With PET-OMAD-S (machine-learned potential), we obtain for Os2B3 [P63/mmc] a single-crystal elastic constant C44 of 208.4 GPa, a Poisson's ratio (Hill) of 0.257, a longitudinal wave velocity of the polycrystalline aggregate of 6.355 km/s, a transverse acoustic velocity v_T in polycrystalline form of 3.636 km/s and a Debye characteristic temperature from elastic data of 568.6 K.
With HSE06, we obtain for NiPd2Sn [Fm-3m, cubic] (in the Pd2AgSn lattice) a calculated band gap E_g of 0.0 eV.
With r²SCAN, we obtain for Ba3CuN2O [P4/mmm, tetragonal] (remark: without LO-TO splitting) a highest Γ-point phonon frequency of 656 cm⁻¹.
With PBEsol+SOC, we obtain for Ag2Al4Cu [P4/mmm, tetragonal] a D(E) averaged from about 0.2 eV below to about 0.2 eV above E_F of 0.289 states/eV per atom.
With rMGGAC, we obtain for BaAu2Al3 [P6/mmm] a D(E) averaged from about 0.2 eV below to about 0.2 eV above E_F of 0.344 states/eV per atom.
Calculations on hafnium monoboride [Cmcm, orthorhombic] with rSCAN yield a D(E) averaged from about 0.2 eV below to about 0.2 eV above E_F of 0.430 states/eV per atom and a ⟨v_F⟩ of 5.061 10⁵ m/s.
Calculations on B4Co2LaRu2Y [C222, orthorhombic] (uniaxial [100] strain of +0.75%) with GGA-PBEsol yield a calculated band gap E_g of 0.0 eV.
With PET-MAD-S 1.6 (machine-learned potential), we obtain for Cd4S2SeTe [R3m] a G_H of 15.79 GPa, an aggregate Young's modulus Y (VRH) of 42.81 GPa, a single-crystal elastic constant C11 of 74.73 GPa, a single-crystal elastic constant C12 of 38.48 GPa, a single-crystal elastic constant C13 of 34.19 GPa and a single-crystal elastic constant C33 of 80.77 GPa.